Calculations on AuPtCa2 [P4/mmm, no. 123] with hybrid DFT (HSE06) yield a theoretical energy band gap of 0.00 eV.
Calculations on the (101) Al4AuPd surface [P4/mmm, no. 123] (6.9 Å thick) with DFT-PBEsol yield a theoretical energy band gap of 0.00 eV.